DFT-HSE06 run on MgGeP2 (space group P-4m2, no. 115), -1% uniaxial strain along [100] finished: volume = 22 Å³/atom
DFT-PBEsol run on ilmenite-type ZnSnO3 (space group R-3), +3.6% uniaxial strain along [0001], other dimensions held finished: lowest optical phonon at the zone centre (negative if imaginary) = 96.83 cm⁻¹
DFT-HSE06 run on Zr2GeC (space group R3m, no. 160) finished: calculated band gap = 0.0 eV
MACE-MPA-0 (machine-learned potential) run on TaTiW2 (space group Imm2) finished: bulk modulus = 232 GPa
DFT-r2SCAN run on SnGe2 (space group P-3m1, no. 164), -1% biaxial strain in the (0001) plane finished: calculated band gap = 0.0 eV
DFT-HSE06 run on Lu2PdAg (space group P4/mmm) (remark: doubtful) finished: density of states within about 0.2 eV of the Fermi level = 0.516 states/eV per atom, mean Fermi velocity = 7.255 10⁵ m/s
DFT-r2SCAN run on MoVTe4 (space group P-6m2, no. 187) finished: largest spin moment on one atom = 1.217 μB
DFT (LDA) run on Lu2AsPO8 (space group I-4m2, no. 119) finished: highest zone-centre vibration of the computed cell = 1053 cm⁻¹, energy of mixing from LuPO4 and LuAsO4 in the I41/amd structure = 6.889 meV/atom